Simulation summary

CoGaGe in P4/nmm, (100) surface, 9.8 Å film / PBEsol / density of electronic states g(E) within roughly 0.2 eV on either side of the Fermi level 0.508 states/eV per atom / largest local magnetic moment (spin contribution) 0.000 μ_B
IrAlO4 in Cmmm, (100) surface, 9.3 Å film / PBEsol / density of electronic states g(E) within roughly 0.2 eV on either side of the Fermi level 0.523 states/eV per atom
SrZrPd2 in P4/mmm / mBEEF / density of electronic states g(E) within roughly 0.2 eV on either side of the Fermi level 0.586 states/eV per atom / avg. Fermi velocity vF 4.370 10⁵ m/s
tetragonal LaIrAuGa2 in P4/nmm / OFR2 / density of electronic states g(E) within roughly 0.2 eV on either side of the Fermi level 0.692 states/eV per atom
monoclinic RhPt8Al2 (001) surface in C2/m, 17.7 Å film / HSE06 / density of electronic states g(E) within roughly 0.2 eV on either side of the Fermi level 0.557 states/eV per atom
L21 MnCu2Al (110) surface, 4.1 Å film / HSE06 / density of electronic states g(E) within roughly 0.2 eV on either side of the Fermi level 0.376 states/eV per atom / largest local magnetic moment (spin contribution) 4.395 μ_B
cubic MgIr2In (110) surface in Fm-3m, 4.5 Å film / PBEsol (remark: doubtful) / density of electronic states g(E) within roughly 0.2 eV on either side of the Fermi level 0.991 states/eV per atom
Co2NiCu2 in R-3m, (10-11) surface, 6.4 Å film / r²SCAN / density of electronic states g(E) within roughly 0.2 eV on either side of the Fermi level 0.741 states/eV per atom / spin polarisation near the Fermi level -61.49 % / largest local magnetic moment (spin contribution) 2.057 μ_B
tetragonal NbPd2 in I4/mmm / LDA (VWN) / density of electronic states g(E) within roughly 0.2 eV on either side of the Fermi level 0.733 states/eV per atom / avg. Fermi velocity vF 3.193 10⁵ m/s
orthorhombic Zr4TiZn (010) surface in Cmmm, 12.9 Å film / PBEsol / density of electronic states g(E) within roughly 0.2 eV on either side of the Fermi level 1.562 states/eV per atom
rhombohedral LaY4Al2 (10-11) surface in R-3m, 4.5 Å film / r²SCAN / density of electronic states g(E) within roughly 0.2 eV on either side of the Fermi level 1.317 states/eV per atom
monoclinic ordered MoSe0.5Te1.5 in Pm, atomically thin sheet, 1 layer / rVV10 / density of electronic states g(E) within roughly 0.2 eV on either side of the Fermi level 0.292 states/eV per atom
tetragonal Hf2TiCrN4 (100) surface in I-4m2, 8.8 Å film / WC / density of electronic states g(E) within roughly 0.2 eV on either side of the Fermi level 0.349 states/eV per atom / spin polarisation near the Fermi level 16.03 % / largest local magnetic moment (spin contribution) 3.435 μ_B
orthorhombic MoPt5 (010) surface in Cmmm, 17.7 Å film / r²SCAN / density of electronic states g(E) within roughly 0.2 eV on either side of the Fermi level 1.197 states/eV per atom
tetragonal Nb8In (110) surface in I4/mmm, 6.9 Å film / PBEsol / density of electronic states g(E) within roughly 0.2 eV on either side of the Fermi level 1.423 states/eV per atom
orthorhombic copper germanium telluride (Cu2GeTe3) in Imm2, (010) slab, 18.8 Å film / GAM / density of electronic states g(E) within roughly 0.2 eV on either side of the Fermi level 0.166 states/eV per atom
YRhAu2 in I-4m2, (100) surface, 12.5 Å film / LDA / density of electronic states g(E) within roughly 0.2 eV on either side of the Fermi level 0.438 states/eV per atom
YAuCuSi2, (100) film, about 10 Å thick / HSE06 / density of electronic states g(E) within roughly 0.2 eV on either side of the Fermi level 0.278 states/eV per atom
tetragonal WPtAu (100) surface in P4/nmm, 5.5 Å film / PBEsol / density of electronic states g(E) within roughly 0.2 eV on either side of the Fermi level 0.693 states/eV per atom
tetragonal Fe6Co2N (101) surface in I4/mmm, 8.2 Å film / HSE06 / density of electronic states g(E) within roughly 0.2 eV on either side of the Fermi level 0.172 states/eV per atom / spin polarisation near the Fermi level -3.18 % / largest local magnetic moment (spin contribution) 3.221 μ_B
cubic YPo (001) surface in Fm-3m, 9.4 Å film / HSE06 / density of electronic states g(E) within roughly 0.2 eV on either side of the Fermi level 0.442 states/eV per atom
tetragonal CoCu2Al2 (110) surface in I4mm, 6.3 Å film / r²SCAN+rVV10 / density of electronic states g(E) within roughly 0.2 eV on either side of the Fermi level 0.406 states/eV per atom / largest local magnetic moment (spin contribution) 1.545 μ_B
EuAu2Ge2 in I4/mmm, (100) surface, 8.8 Å film / PBEsol (remark: doubtful) / density of electronic states g(E) within roughly 0.2 eV on either side of the Fermi level 1.219 states/eV per atom
tetragonal Nb5Mo4Al (110) surface in P4/mmm, 4.6 Å film / r²SCAN / density of electronic states g(E) within roughly 0.2 eV on either side of the Fermi level 1.080 states/eV per atom